{"formula": "As4SO7", "sg": "P-1", "case": "at 3 GPa", "xc": "sX-LDA", "calculated lowest direct bandgap [eV]": 3.564}